1. K$_2$SnSe$_3$ (potassium tin selenide) (P-1, triclinic), (0 1 0) slab, K termination above Se, from the bulk band edges: HSE06 CBM depth below vacuum 2.1 eV
2. MgMnSe2 (P-4m2), (001) surface, ending in half a plane of Mn over Se, from the bulk band edges: HSE06 CBM depth below vacuum 2.7 eV
3. CaMgMnF$_6$ (calcium magnesium manganese fluoride) (P-31c, trigonal), (10-11) slab, F termination above Mg (out of MgF) and F, from the bulk band edges: r²SCAN+U CBM depth below vacuum 1.8 eV
4. α-MnSe (Fm-3m), (210) surface, ending in MnSe over MnSe, from the bulk band edges: r²SCAN CBM depth below vacuum 3.2 eV